Simulation summary

Ca-Pt compound Ca3Pt2 (P-3m1, #164) by r2SCAN → heat of formation -0.87 eV per atom